DFT results

4H-SiC (P63mc, #186), defect pair of a C-on-Si antisite and a vacancy on the Si sublattice, 4H polytype, charge -1, spin 3/2, on the hexagonal site of Si and the quasi-cubic site of Si, about Cs symmetry, nucleus: C with 1 C at 1.57 Å and 2 Si at 1.88 to 1.89 Å, with the most spin by r2SCAN on HSE06 geometries => net spin on the atom (in its Voronoi cell) 0.717 electrons
rutile-structured TiO2 with Ti-site Zr substitution (6 in 8 f.u.), one SQS supercell relaxed to zero stress, Cm symmetry, parent rutile axes, a ≤ b by PBEsol on r2SCAN+rVV10 geometries (remark: not checked against measurements) => mean Born effective charge of Ti along a 5.51 e, mean Born effective charge of Ti along b 5.52 e, mean Born effective charge of Ti along c 6.49 e, mean Born effective charge of Zr along a 5.62 e, mean Born effective charge of Zr along b 5.62 e, mean Born effective charge of Zr along c 6.73 e
S in place of one Rh atom 0.8 Å below the Si-terminated MnP-type RhSi(011) surface, axes b < a < c, S relaxes off the site by rev-vdW-DF2 (remark: this method missed its lab check on pure metals) => substitution energy (S taken from gaseous H2S minus H2, Rh returned to solid Rh) 1.14 eV, segregation energy (from the like site 3.3 Å deep, negative if this site is favored) -1.45 eV
an As dangling bond (backed by two Ga and one In) with added F near the interface of Al2O3 on In0.5Ga0.5As(110), 0.6 Å into the In0.5Ga0.5As from interface 1, the upper (110) face of In0.5Ga0.5As against Al2O3 by hybrid DFT (HSE06) (remark: one site in one model; the passivant doesn't stay bonded at the defect; the defect moves or rebonds away from this site) => net spin moment (charge state -2) 0.00 μB, length of the F atom's shortest bond, to Al (charge state -2) 1.789 Å, intrinsic atomic orbital (IAO) charge of the F atom (charge state -2) -0.57 e
H interstitial near the interfaces of HfO2 on SiO2 on Si(001), depth 0.2 Å in Si at interface 1 (top (001) Si face against SiO2), bonded to 2 Si in charge state +1 and to 1 Si in charge state -1 by hybrid DFT (HSE06) (remark: one site in one model; shallow levels aren't counted) => stable charge with the Fermi level at the VBM of Si 1 e, stable charge with the Fermi level at the CBM of Si -1 e
third transition state in the aqueous cleavage of the Si-Si bond of Si(SiH3)(CH3)(OH)-SiH3 (a cluster model of silicon with carbon) by OH⁻, 3 further explicit waters, etchant at 1 mol/L, associative path; at this point: H transfer by ωB97M-V/SMD//B3LYP-D4 => intrinsic atomic orbital charge on the central Si 1.41 e, intrinsic atomic orbital charge on the leaving Si -0.01 e
disordered RuO2 layer on Ru(0001), with 3.8 OH per nm² (a model of ruthenium's native oxide) versus amorphous SiO2 with 4.1 OH per nm², initial uptake of HfCl4 after the inhibitor acetic acid (100 Pa; a layer with a one-molecule gap in each cell wherever it stays), p_precursor = 10 Pa by transition-state theory on rev-vdW-DF2//r2SCAN+rVV10 (no better than guessing on published processes) (remark: this method missed its lab check on sticking probabilities; first steps on ideal surfaces, not a film's selectivity; one patch of a glass that a learned potential made; the slab has a lower form; this approach missed its lab check on selectivity; uptake on SiO2 may be too low; uptake on oxidised Ru is rough) => log10 of the uptake rate on oxidised Ru over that on SiO2 (150 °C) 1.4
wurtzite-structure Zn0.67Mg0.33O with 12.5% cation-site occupancy by gallium and 6.25% charge-compensating metal-site vacancies, no applied stress, one SQS realization with cell contents Zn23Mg16Ga6O48 by HSE06 on r2SCAN+rVV10 geometries (remark: this method missed its lab check) => calculated band gap (counting any defect levels) 3.05 eV
H-transfer step from adsorbed CH3N(CH)CH3 to the Cu(111) surface, CH3N(CH)CH3* → CH3N(CH)CH2* + H* by RPBE//rev-vdW-DF2 => activation barrier from the adsorbed reactant 1.26 eV
bare W(110), reaction EtOH → OEt* + H* (by O-H scission; EtOH = ethanol), 1.13 nm² cell by optB88-vdW//r2SCAN+rVV10 (remark: not checked against measurements) => reaction energy (from the separated reactants to the adsorbed products) -2.44 eV
Nb5Cu4Si4 (I4/m) by DFT (r2SCAN) => lattice constant a 10.175 Å, lattice constant c 3.592 Å [observed: a = 10.191, c = 3.6 Å (tetragonal, X-ray diffraction)]
Ta in the Σ5 (001) twist grain boundary of FCC Rh, 0.72 nm² per solute atom by DFT (r2SCAN) (remark: this method missed its lab check) => segregation energy from a substitutional site in bulk Rh (negative if bound) (most stable site) -0.19 eV
the reactant complex of the gas-phase reaction CH3C(O)OH + cyclo[OSiH2OSiH2OSiH2OSiH2] → CH3C(O)OSiH2OSiH2OSiH2OSiH2OH, singlet; second reactant: a molecular model of a siloxane ring of four Si; surface modeled: silica by ωB97X-D3(BJ) => entropy at 298 K and 1 bar relative to the separated reactants -170.3 J/(mol K), total Hirshfeld charge on the first reactant's atoms 0.08 e
a vacancy of O at the 180° domain wall on (100) in polar orthorhombic (Pca21) ZrO2, with the tetragonal pattern kept and the polar layers in register, charge 0, defect at (0.25, 0.75, 0.25) of the non-polar parent's cell, 3-fold O site, one defect per 51 Å² of wall by r2SCAN on r2SCAN+rVV10 geometries (remark: not checked against measurements; the wall slides freely from some places; the fixed cell favours places midway through a step) => binding energy to the wall (positive if they attract) 0.155 eV
surface dissociation step HN(CH3)2* + * → N(CH3)2* + H* on Al/Co-terminated CoAl(110) by harmonic transition-state theory on RPBE//rev-vdW-DF2 => log10 of the forward rate constant in s⁻¹ (200 °C) 2.6, log10 of the forward rate constant in s⁻¹ (300 °C) 4.5, log10 of the forward rate constant in s⁻¹ (400 °C) 5.8, log10 of the backward rate constant in s⁻¹ (300 °C, per site at unit coverages) 2.6, log10 of the reaction probability per collision from the gas (300 °C) -11.2
O2 on Se's site in free-standing monolayer 2H-MoSe2 by rev-vdW-DF2 (remark: such values missed their lab check) => transition level above valence band (0/-1) 1.71 eV, transition level below conduction band (0/-1) -0.22 eV, transition level relative to the vacuum level (0/-1) -3.82 eV